When triclinic Ge1 N8 Si2 Sn1 Zn4 (P1) is calculated with WC, the electron band mass is 0.22 m0.